At the DFT (r2SCAN) level, a Zn atom (bonded to 5 O; 3.49 Å from the defect) at an O vacancy (charge +2; the missing O was bonded to 2 In and 2 Zn; nearest metals In at 2.2 Å, Zn at 2.2 Å, In at 2.4 Å, Zn at 2.5 Å and Zn at 3.2 Å) in amorphous In-Zn mixed oxide with a molar In-to-Zn ratio of 1:5 (remark: not checked against measurements; a learned potential made the glass; the structure isn't a minimum in HSE06; without the cell's charged background, about 0.2 eV higher per unit of positive charge; with the core hole its sign may differ) shows a ΔEB(Zn 1s, initial state) with respect to the pristine-film Zn average of -0.26 eV and an initial-state contribution to the Zn 1s binding energy shift, referenced to the same atom with no defect present of 0.28 eV.
At the DFT (r2SCAN) level, a Zn atom (neighbours O at 1.95, 2.02 and 2.15 Å; H at 1.63 Å; nearest metal Zn at 3.09 Å; 1.63 Å from the defect) at two interstitial H from a split H2 (charge 0; as one H on metal and a hydroxyl; the metals nearest to either H are Zn at 1.6 Å, Zn at 1.7 Å, Zn at 2.5 Å, Zn at 2.5 Å and In at 2.7 Å) in amorphous In-Zn mixed oxide with a molar In-to-Zn ratio of 1:3 (remark: not checked against measurements; a learned potential made the glass; includes a lasting rearrangement of the glass; with the core hole its sign may differ) shows a ΔEB(Zn 1s, initial state) with respect to the pristine-film Zn average of 0.52 eV and an initial-state contribution to the Zn 1s binding energy shift, referenced to the same atom with no defect present of 0.22 eV.